Calculated properties

Crystal & Case & Theory & Remark & Result \\
\hline
low-density a-InGaZnO₄ (5.53 g/cm³) with interstitial F & at a site where it rests at charge -1 as a fluoride ion, with F bonded to Ga at 2.03 Å, Zn at 2.27 Å, In at 2.58 Å, Fermi level at the conduction band minimum, against ½F2 & r2SCAN meta-GGA & a learned potential made the glass; not checked against measurements; one site in one model; includes a lasting rearrangement of the glass & formation energy in charge state -1 -3.15 eV \\
H_i in the interfacial region of SiO₂ on Si(001) & 0.6 Å into the amorphous SiO2 from interface 1, bonded to 2 Si at charge +1, bonded to 1 Si at charge -1, Fermi level at the VBM of Si, against H2 molecules & HSE06 hybrid DFT & one site in one model; its rebonding leaves an atom further out short of a bond; not checked against measurements & defect formation energy in charge state 0 1.32 eV \\
CH3CH2CH2 adsorbed on Al-terminated Ni2Al3(10-11) & - & RPBE//rev-vdW-DF2 & the same calculation in rev-vdW-DF2 missed its lab check & formation energy (reference species: CH₄(g), H₂(g)) 1.81 eV \\
adsorbed SiH₃ on NiSi(111) (mixed Ni/Si termination, PF₃ precoverage 2.6 nm⁻²) & 1.16 nm² cell & r²SCAN+rVV10//rev-vdW-DF2 & the same calculation in rev-vdW-DF2 missed its lab check on clean surfaces & formation energy (reference species: SiH₄(g), H₂(g)) -1.03 eV; adsorption energy difference from the bare surface (positive if weaker) -0.06 eV \\
SiCH₃ adsorbed at 2.9 PF₃ nm⁻² precoverage on the Ni-terminated δ-Ni₂Si(100) surface (axes b<a<c) & 1.05 nm² cell & optB88-vdW//rev-vdW-DF2 & the same calculation in rev-vdW-DF2 missed its lab check on clean surfaces & reaction energy to form it from the gases CH₄, SiH₄ and H₂ -0.60 eV; adsorption energy difference from the bare surface (positive if weaker) 0.02 eV \\
SiH₃SiHSiH₃/Si-terminated TaSi₂(101̄2) with an I precoverage of 6.5 nm⁻² & 1.53 nm² cell & optB88-vdW//rev-vdW-DF2 & the same calculation in rev-vdW-DF2 missed its lab check on clean surfaces; the surface itself rearranges; the layer rearranges into a higher form than its reference, and a lower one may exist; an adsorbate has partly split; the search may have missed a lower arrangement of the layer & formation energy (reference species: SiH₄(g), H₂(g)) 0.82 eV \\
AlH(CH₃) on Al-terminated Al₃Ti(110) with 3.6 preadsorbed CH₃CH(CH₃)O per nm² & 1.4 nm² cell & optB88-vdW//rev-vdW-DF2 & the same calculation in rev-vdW-DF2 missed its lab check on clean surfaces; the layer rearranges into a higher form than its reference, and a lower one may exist & formation energy from bulk Al and gaseous CH₄ -0.54 eV; adsorption energy difference from the bare surface (positive if weaker) -0.28 eV \\
Rh(C2H4)2 adsorbed on Rh(100) & - & RPBE//rev-vdW-DF2 & the same calculation in rev-vdW-DF2 missed its lab check & formation energy, ΔE_form, using solid Rh, CH₄ gas and H₂ gas as references 4.04 eV \\
SiH₃SiH₂/C54-TiSi₂(111) (Si termination, C₆H₆ precoverage 1.7 nm⁻²) & 1.82 nm² cell & r²SCAN+rVV10//rev-vdW-DF2 & the same calculation in rev-vdW-DF2 missed its lab check on clean surfaces & formation energy (reference species: SiH₄(g), H₂(g)) -0.59 eV \\
N vacancy near the interface of a SiO₂ layer on the polar faces of GaN & 1.3 Å into the GaN from interface 1, the Ga face, (0001), of GaN against SiO2, at a site bonded to 4 Ga, Fermi level at the VBM of GaN, against N2 molecules & HSE06 hybrid DFT & one site in one model; the defect moves or rebonds away from this site; includes a wider rearrangement of the stack; a lower state of another sort isn't counted; not converged with the cell's size; not checked against measurements & defect formation energy in charge state +3 -3.39 eV \\
CH₃CHCHNCH₃ adsorbed on Al/Cu-terminated θ-CuAl₂ (101) slab & - & optB88-vdW//rev-vdW-DF2 & the same calculation in rev-vdW-DF2 missed its lab check & reaction energy to form it from the gases CH₄, NH₃ and H₂ 3.00 eV \\
Cl dopant at the O site of amorphous In-Ga-O with cation ratio In:Ga = 1:5 & at an O site originally bonded to Ga at 1.85 Å, Ga at 1.90 Å, Ga at 1.91 Å, Fermi level at the conduction band minimum, against ½Cl2 and ½O2 & r2SCAN meta-GGA & a learned potential made the glass; not checked against measurements; one site in one model; includes a lasting rearrangement of the glass & formation energy in charge state +1 3.25 eV; formation energy in charge state -1 4.52 eV \\